Calculated properties

Calculations on MnFe8Pd3 (space group Pmmm) with r²SCAN yield a D(E) averaged from about 0.4 eV below to about 0.4 eV above EF of 0.668 states/eV per atom, a spin polarization near EF of -61.98 %, a G_Hill of 64.04 GPa, a Hill-averaged Young's modulus of 170.1 GPa, a maximum site-projected spin moment of 3.901 Bohr magnetons and a Poisson's ratio (Hill) of 0.328.
With HSE06, we obtain for Re₃HfS₄Te₄ (space group R3m) a D(E) averaged from about 0.4 eV below to about 0.4 eV above EF of 0.295 states/eV per atom.
With r2SCAN+D3(BJ), we obtain for Hf₄Ni₄BiSb₃ (space group P2₁/m) a D(E) averaged from about 0.4 eV below to about 0.4 eV above EF of 0.555 states/eV per atom and a ΔE vs. Fmm2 order of -0.497 meV per atom.
With r²SCAN, we obtain for CrWRh₁₀ (space group Cm) (in the unit cell of CrWCo₁₀) a D(E) averaged from about 0.4 eV below to about 0.4 eV above EF of 0.717 states/eV per atom.
With SCAN+rVV10, we obtain for Ru2PO5 (space group I41/amd) a D(E) averaged from about 0.4 eV below to about 0.4 eV above EF of 0.170 states/eV per atom.
Calculations on Ni₂MnSb (space group Pm3̄m) with r²SCAN yield a D(E) averaged from about 0.4 eV below to about 0.4 eV above EF of 0.476 states/eV per atom, a spin polarization near EF of -15.07 % and a maximum site-projected spin moment of 3.837 Bohr magnetons.
Calculations on ZrCo₆P₄ (space group P6̄m2) (biaxial ε∥ = -1.2%, (101̄0) plane) with PBEsol yield a D(E) averaged from about 0.4 eV below to about 0.4 eV above EF of 0.658 states/eV per atom, a ΔE vs. the undeformed cell of 4.673 meV per atom and a ⟨σ∥⟩ (tension positive) of -5.614 GPa.
With r2SCAN+SOC, we obtain for W₄ReMo₃Sn₄ (space group Amm2) (+1.5% biaxial strain parallel to (100), zero out-of-plane strain) a D(E) averaged from about 0.4 eV below to about 0.4 eV above EF of 0.412 states/eV per atom.
Calculations on Fe₂Al₃Sn (space group Fd3̄m) with HISS yield a D(E) averaged from about 0.4 eV below to about 0.4 eV above EF of 0.343 states/eV per atom.
Calculations on In₅AlN₄As₂ (space group P3m1) (in the unit cell of In₅AlN₄P₂) with PBEsol yield a D(E) averaged from about 0.4 eV below to about 0.4 eV above EF of 0.154 states/eV per atom.
Calculations on RaSr₂Hg₆As₆ (space group P3̄1m) (in the unit cell of RaSr₂Cd₆As₆) with MS0 yield a D(E) averaged from about 0.4 eV below to about 0.4 eV above EF of 0.086 states/eV per atom.
Calculations on YSc₂Hf₃C₅N (space group P1) with r²SCAN yield a D(E) averaged from about 0.4 eV below to about 0.4 eV above EF of 0.378 states/eV per atom.
With LDA, we obtain for HfSnPt₂Te₈ (space group C2/m) a D(E) averaged from about 0.4 eV below to about 0.4 eV above EF of 0.359 states/eV per atom.
Calculations on La₆HfSc₂ (space group C2/m) with r²SCAN yield a D(E) averaged from about 0.4 eV below to about 0.4 eV above EF of 1.245 states/eV per atom.
With rev-vdW-DF2, we obtain for NbTiPt₂S₈ (space group C2/m) a D(E) averaged from about 0.4 eV below to about 0.4 eV above EF of 0.305 states/eV per atom.
Calculations on W₄BC (space group P2/c) (+1.5% biaxial strain parallel to (100), zero out-of-plane strain) with OFR2 yield a D(E) averaged from about 0.4 eV below to about 0.4 eV above EF of 0.457 states/eV per atom.
With TPSS, we obtain for Pd₄Mg₃Al (space group Im3̄m) a D(E) averaged from about 0.4 eV below to about 0.4 eV above EF of 0.373 states/eV per atom.
With vdW-DF2, we obtain for VSSe (space group Cm) (NSP calculation) a D(E) averaged from about 0.4 eV below to about 0.4 eV above EF of 0.761 states/eV per atom.
With r²SCAN, we obtain for Ti₆C₃N₂ (space group C2/m) a D(E) averaged from about 0.4 eV below to about 0.4 eV above EF of 0.348 states/eV per atom.
With r²SCAN, we obtain for MgV₂ZrO₆ (space group R3) (magnetic moments reversed on every other (0001) plane) (remark: doubtful: the run may have ended in a false, metastable or unconverged electronic or spin state) a D(E) averaged from about 0.4 eV below to about 0.4 eV above EF of 0.761 states/eV per atom, a spin polarization near EF of -1.16 %, a maximum site-projected spin moment of 1.767 Bohr magnetons and a ΔE with respect to the FM-initialized state of 255.0 meV per V atom.
With mBEEF, we obtain for InNi₈CuSn₂ (space group P3m1) (in the unit cell of PdNi₈CuSn₂) a D(E) averaged from about 0.4 eV below to about 0.4 eV above EF of 0.763 states/eV per atom.
Calculations on Ba3NiRu2Ir3As6 (space group F222) with rev-vdW-DF2 yield a D(E) averaged from about 0.4 eV below to about 0.4 eV above EF of 0.579 states/eV per atom.
Calculations on FeHg₂SeTe₂ (space group C2/m) with PBEsol (remark: doubtful: the average over energy may be far from the value at the Fermi level itself, and can even change the other way) yield a D(E) averaged from about 0.4 eV below to about 0.4 eV above EF of 0.753 states/eV per atom.
Calculations on Pt₅Cu₂Al₇ (space group Cmmm) with SOGGA yield a D(E) averaged from about 0.4 eV below to about 0.4 eV above EF of 0.240 states/eV per atom.
Calculations on W₂O₅ (space group C2/c) (biaxial ε∥ = -2%, (001) plane) with PBEsol yield a D(E) averaged from about 0.4 eV below to about 0.4 eV above EF of 0.293 states/eV per atom, a ΔE vs. the undeformed cell of 10.31 meV per atom and a ⟨σ∥⟩ (tension positive) of -6.661 GPa.
Calculations on TiRu₄Al₃ (space group Cmcm) with r²SCAN (remark: doubtful: the average over energy may be far from the value at the Fermi level itself, and can even change the other way) yield a D(E) averaged from about 0.4 eV below to about 0.4 eV above EF of 0.644 states/eV per atom.
With rVV10, we obtain for VS₃ (space group P1̄) (shear strain of +1.5% between the [100] and [010] directions) a D(E) averaged from about 0.4 eV below to about 0.4 eV above EF of 0.300 states/eV per atom, a maximum site-projected spin moment of 0.923 Bohr magnetons, a ΔE vs. the undeformed cell of 0.386 meV per atom and a stress in shear of 0.427 GPa.
Calculations on Nb₄WMo₃ (space group I4/mmm) (I4/mmm-ordered, unlike-pair fraction 42%) with PBEsol yield a D(E) averaged from about 0.4 eV below to about 0.4 eV above EF of 0.677 states/eV per atom and a ΔE vs. P4/mmm order of 0.992 meV per atom.
Calculations on Mo (space group I4/mmm) with PBEsol+SOC yield a D(E) averaged from about 0.4 eV below to about 0.4 eV above EF of 0.959 states/eV per atom.
With MS-PBEl, we obtain for Mn2PdAl3 (space group P4/mmm) (no spin) a D(E) averaged from about 0.4 eV below to about 0.4 eV above EF of 1.037 states/eV per atom.
Calculations on W2Ag4CuNi (space group P4/nmm) with r²SCAN yield a D(E) averaged from about 0.4 eV below to about 0.4 eV above EF of 0.976 states/eV per atom.
Calculations on Ru₂Ir₉Co (space group P4/mmm) with BLYP yield a D(E) averaged from about 0.4 eV below to about 0.4 eV above EF of 1.048 states/eV per atom, a spin polarization near EF of -1.28 % and a maximum site-projected spin moment of 0.729 Bohr magnetons.